According to harmonic transition-state theory on r²SCAN+rVV10//rev-vdW-DF2, the H-elimination step cyclo[CCCHCHCHCH]* → cyclo[CCCCHCHCH]* + H* on an Mo(321) slab (remark: the same calculation in rev-vdW-DF2 missed its lab check on barriers) has a log10 of the forward rate constant in s⁻¹ (200 °C) of 5.3, a log10 of the forward rate constant in s⁻¹ (300 °C) of 6.6, a log10 of the forward rate constant in s⁻¹ (400 °C) of 7.6 and a log10 of the backward rate constant in s⁻¹ (300 °C, per site at unit coverages) of 4.0.